LiAsF6 [R-3], start: HSE06 | G0W0 from HSE06 | minimum direct G0W0 band gap (HSE06 starting point) 12.03 eV | Eg^dir − Eg (HSE06+G0W0) 0.01 eV
ordered ZnSn0.5Ge0.5As2 [I-4, no. 82], start: HSE06 | G0W0 from HSE06 | minimum direct G0W0 band gap (HSE06 starting point) 1.04 eV | Eg^dir − Eg (HSE06+G0W0) 0.00 eV
RbCdAs3O6 [P3, no. 143], start: HSE06 | G0W0 from HSE06 | minimum direct G0W0 band gap (HSE06 starting point) 4.50 eV | Eg^dir − Eg (HSE06+G0W0) 0.04 eV
GeSiHI [P3m1, no. 156], start: HSE06 | G0W0 from HSE06 | minimum direct G0W0 band gap (HSE06 starting point) 2.33 eV | Eg^dir − Eg (HSE06+G0W0) 0.00 eV